ordered GeS1.5Se0.5, 2D slab | HSE06@PBE | calculated minimum direct band gap 1.007 eV
PtAu7 (Fm-3m) | LDA (remark: without LO-TO splitting) | ω_max(Γ) 186 1/cm